HISS run on low-density amorphous InGaZnO4 (5.24 g/cm³) with one O atom replaced by Cl, Fermi level at the conduction-band minimum, relative to ½Cl2 and ½O2 (remark: a learned potential made the glass; not checked against measurements; some of its traps are shallow in r2SCAN, and may ionise in a larger cell) finished: standard deviation over sites of the formation energy (charge -1) = 0.41 eV
r²SCAN run on interstitial H in amorphous In-Ga oxide (In:Ga = 1:5), Fermi level at the conduction band minimum, against ½H2 (remark: a learned potential made the glass; not checked against measurements; some of its traps are shallow in r2SCAN, and may ionise in a larger cell) finished: standard deviation over sites of the formation energy (charge -1) = 0.34 eV
HSE run on two H trapped at one O vacancy in amorphous In–Zn–O with an In:Zn cation ratio of 1:2, Fermi level at the conduction-band minimum, relative to ½O2 and ½H2 (remark: a learned potential made the glass; not checked against measurements) finished: standard deviation over sites of the formation energy (charge +2) = 0.29 eV, standard deviation over sites of the formation energy (charge 0) = 0.57 eV
HSE run on V_O defect in amorphous In-Ga-Zn oxide, In/Ga/Zn = 4/2/3, EF at the CBM, referenced to ½O2 (remark: a learned potential made the glass; not checked against measurements) finished: standard deviation over sites of the formation energy (charge +2) = 0.73 eV
HISS run on O vacancy capturing one H in amorphous In-Zn-O (In:Zn = 1:5), Fermi level at the conduction-band minimum, relative to ½O2 and ½H2 (remark: a learned potential made the glass; not checked against measurements) finished: standard deviation over sites of the formation energy (charge +1) = 0.38 eV
r²SCAN run on an O vacancy holding one H in amorphous In-Ga-Zn oxide (In:Ga:Zn = 5:1:3), Fermi level at the conduction band minimum, against ½O2 and ½H2 (remark: a learned potential made the glass; not checked against measurements) finished: standard deviation over sites of the formation energy (charge +1) = 0.37 eV
DD-PBE0 run on one H substituting for O in amorphous In-Ga-Zn oxide (In:Ga:Zn = 3:1:2), Fermi level at the conduction-band minimum, relative to ½O2 and ½H2 (remark: a learned potential made the glass; not checked against measurements; some of its traps are shallow in r2SCAN, and may ionise in a larger cell) finished: standard deviation over sites of the formation energy (charge -1) = 0.55 eV
HSE run on Cl occupying the oxygen site in amorphous 2:1:1 In-Ga-Zn oxide, Fermi level at the conduction-band minimum, relative to ½Cl2 and ½O2 (remark: a learned potential made the glass; not checked against measurements; some of its traps are shallow in r2SCAN, and may ionise in a larger cell) finished: standard deviation over sites of the formation energy (charge -1) = 0.60 eV
DD-PBE0 run on V_O defect in amorphous In-Ga-Zn oxide, In/Ga/Zn = 2/1/3, EF at the CBM, referenced to ½O2 (remark: a learned potential made the glass; not checked against measurements) finished: standard deviation over sites of the formation energy (charge +2) = 0.66 eV
DD-PBE0 run on O vacancy capturing one H in amorphous In-Ga-O (In:Ga = 1:2), Fermi level at the conduction-band minimum, relative to ½O2 and ½H2 (remark: a learned potential made the glass; not checked against measurements) finished: standard deviation over sites of the formation energy (charge +1) = 0.37 eV
r²SCAN run on interstitial H in amorphous In-Ga-Zn oxide (In:Ga:Zn = 2:3:1), Fermi level at the conduction band minimum, against ½H2 (remark: a learned potential made the glass; not checked against measurements; some of its traps are shallow in r2SCAN, and may ionise in a larger cell) finished: standard deviation over sites of the formation energy (charge -1) = 0.44 eV
HSE run on interstitial Cl in amorphous In2O3, Fermi level at the conduction band minimum, against ½Cl2 (remark: a learned potential made the glass; not checked against measurements) finished: standard deviation over sites of the formation energy (charge -1) = 0.44 eV
DD-PBE0 run on O interstitial in amorphous In-Zn-O (In:Zn = 2:1), EF at the CBM, referenced to ½O2 (remark: a learned potential made the glass; not checked against measurements, and a related check on crystals missed) finished: standard deviation over sites of the formation energy (charge 0) = 0.21 eV, standard deviation over sites of the formation energy (charge -2) = 0.22 eV
HSE06 (relaxed in HSE06) run on one H substituting for O in amorphous In-Ga-Zn oxide (In:Ga:Zn = 3:2:1), Fermi level at the conduction-band minimum, relative to ½O2 and ½H2 (remark: a learned potential made the glass; not checked against measurements; some of its traps are shallow in r2SCAN, and may ionise in a larger cell) finished: standard deviation over sites of the formation energy (charge -1) = 0.42 eV
HISS run on one H substituting for O in amorphous In-Ga-Zn oxide (In:Ga:Zn = 2:1:2), Fermi level at the conduction-band minimum, relative to ½O2 and ½H2 (remark: a learned potential made the glass; not checked against measurements) finished: standard deviation over sites of the formation energy (charge +1) = 0.40 eV
HSE06 (relaxed in HSE06) run on hydrogen interstitial (H_i) in a-In-Ga-Zn-O with In:Ga:Zn = 1:3:2, EF at the CBM, referenced to ½H2 (remark: a learned potential made the glass; not checked against measurements; some of its traps are shallow in r2SCAN, and may ionise in a larger cell) finished: standard deviation over sites of the formation energy (charge -1) = 0.30 eV
HISS run on Cl on O's site in amorphous In-Ga oxide (In:Ga = 1:1), Fermi level at the conduction band minimum, against ½Cl2 and ½O2 (remark: a learned potential made the glass; not checked against measurements; some of its traps are shallow in r2SCAN, and may ionise in a larger cell) finished: standard deviation over sites of the formation energy (charge -1) = 0.64 eV
r²SCAN run on vacant O site in amorphous In–Ga oxide (In:Ga = 2:1), EF at the CBM, referenced to ½O2 (remark: a learned potential made the glass; not checked against measurements) finished: standard deviation over sites of the formation energy (charge +2) = 0.61 eV
HISS run on chlorine incorporated in place of oxygen in an amorphous In-Zn-O network (In-to-Zn ratio of 1 to 3), Fermi level at the conduction-band minimum, relative to ½Cl2 and ½O2 (remark: a learned potential made the glass; not checked against measurements; the sites that gave a value needn't be typical; some sites trap no further electrons; some of its traps are shallow in r2SCAN, and may ionise in a larger cell) finished: standard deviation over sites of the formation energy (charge -1) = 0.76 eV
HSE run on interstitial Cl in amorphous In-Ga-Zn oxide (In:Ga:Zn = 1:1:2), Fermi level at the conduction band minimum, against ½Cl2 (remark: a learned potential made the glass; not checked against measurements) finished: standard deviation over sites of the formation energy (charge -1) = 0.30 eV
HISS run on Cl occupying the oxygen site in amorphous 5:1:6 In-Ga-Zn oxide, Fermi level at the conduction-band minimum, relative to ½Cl2 and ½O2 (remark: a learned potential made the glass; not checked against measurements; some sites trap no further electrons) finished: standard deviation over sites of the formation energy (charge +1) = 0.42 eV
HSE06 (relaxed in HSE06) run on two H sitting in one O vacancy of amorphous In-Ga-Zn oxide having In:Ga:Zn = 1:4:1, Fermi level at the conduction-band minimum, relative to ½O2 and ½H2 (remark: a learned potential made the glass; not checked against measurements) finished: standard deviation over sites of the formation energy (charge +2) = 0.49 eV, standard deviation over sites of the formation energy (charge 0) = 0.34 eV
HSE run on O vacancy capturing one H in amorphous In-Zn-O (In:Zn = 1:1), Fermi level at the conduction-band minimum, relative to ½O2 and ½H2 (remark: a learned potential made the glass; not checked against measurements; some of its traps are shallow in r2SCAN, and may ionise in a larger cell) finished: standard deviation over sites of the formation energy (charge -1) = 0.75 eV
r²SCAN run on H interstitial in amorphous Ga-Zn-O (Ga:Zn = 5:1), EF at the CBM, referenced to ½H2 (remark: a learned potential made the glass; not checked against measurements) finished: standard deviation over sites of the formation energy (charge +1) = 0.21 eV, standard deviation over sites of the formation energy (charge -1, counting only the hydride at -1) = 0.30 eV